DD-r2SCAN run on ferroelectric orthorhombic hafnia, Sr_Hf center, net spin 1 μB at charge +1 and 0 μB at charge 0 (remark: the same atoms are lower as another defect; such values missed their lab check) finished: vertical optical emission energy, conduction band to defect, charge +1 before capture = 4.29 eV, vertical photoionisation energy for hole release from charge state +1 = 2.58 eV
HISS run on diamond cubic Si in Fd-3m, Al on Si's site next to Al on Si's site, net spin 0 μB at charge 0 and 1 μB at charge -1 (remark: such values missed their lab check) finished: vertical optical emission energy, conduction band to defect, charge 0 before capture = 0.38 eV, Franck-Condon photoionization energy for electron release from charge -1 = 1.09 eV, E_em^vert (h⁺ capture, initial q = -1) = 0.33 eV, vertical photoionisation energy for hole release from charge state 0 = 1.04 eV
DFT-r2SCAN run on HZO (HfZrO₄) in No. 7, S_O center, on the O site with 2 Hf + 2 Zr neighbours at a mean 2.19 Å, net spin 0 μB at charge +4 and 1 μB at charge +3, in a metastable form at charge +3 (remark: it has rearranged away from the named sites; one charge is never the lowest (negative U); such energies were too low in their lab check) finished: vertical optical emission energy, conduction band to defect, charge +4 before capture = 0.55 eV
HISS run on α-Al2O3 in R-3c, Sn on Al's site, net spin 1 μB at charge 0 and 0 μB at charge -1 (remark: one charge is never the lowest (negative U); such values missed their lab check) finished: vertical optical emission energy, conduction band to defect, charge 0 before capture = 1.26 eV, Franck-Condon photoionization energy for electron release from charge -1 = 4.62 eV, E_em^vert (h⁺ capture, initial q = -1) = 4.82 eV, vertical photoionisation energy for hole release from charge state 0 = 8.19 eV
DD-r2SCAN run on 4H-SiC in P63mc, N on C's site next to a vacancy of Si, on the hexagonal site of C and the quasi-cubic site of Si, net spin 1 μB at charge -2 and 0 μB at charge -3 (remark: such values missed their lab check) finished: vertical optical emission energy, conduction band to defect, charge -2 before capture = 0.20 eV, Franck-Condon photoionization energy for electron release from charge -3 = 1.02 eV, E_em^vert (h⁺ capture, initial q = -3) = 2.48 eV, vertical photoionisation energy for hole release from charge state -2 = 3.30 eV